| Formula | Symmetry | Theory | Result |
|---|---|---|---|
| AgTe4Se7 | Cm, no. 8 | r2SCAN+rVV10 | states at the Fermi level 0.33 per eV per atom |
| BaMg3Zn2 | P6/mmm, no. 191 | r2SCAN | width of hyperbolic range 0.00 eV; mean interband ε2 from 800 to 2500 nm 54 |
| Ag4Au8In | Pmm2 | r2SCAN | absorption of a small sphere in water (400 to 700 nm) 31 μm²/μm³; absorption of a small sphere in water (700 to 1350 nm) 1.7 μm²/μm³ |
| Li15Pd4 | I-43d, no. 220 | r2SCAN | electrons per atom (filled shells, Pd 4d) 9.7; band centre from the Fermi level (filled shells, Pd 4d) -2.60 eV |
| Sr3CaPt | C2/c, no. 15 | r2SCAN+rVV10 | states at the Fermi level 0.55 per eV per atom |
| La3LuBeS7 | P6_3, no. 173 | r2SCAN | mean Bader charge (La) 1.95 e; mean Bader charge (Lu) 1.86 e; mean Bader charge (Be) 1.68 e; mean Bader charge (S) -1.34 e |
| sarcopside-type trinickel bis(orthophosphate) | - | r2SCAN+U | electron density of states mass 6.6 m_e; effective density of conduction states at 300 K 4.2e+20 per cm³; distance to the next conduction band of its spin 0.00 eV; distance to the conduction bottom of the other spin 0.09 eV; hole mass 7.9 m_e; hole density of states mass 6.3 m_e |
| C13H16N2O4 | P-1, no. 2 | r2SCAN+rVV10 | electrons per atom (filled shells, C 2p) 2.7; band centre from the valence band top (filled shells, C 2p) -5.48 eV; electrons per atom (filled shells, H 1s) 0.7; band centre from the valence band top (filled shells, H 1s) -5.79 eV; electrons per atom (filled shells, O 2p) 4.4; band centre from the valence band top (filled shells, O 2p) -4.38 eV |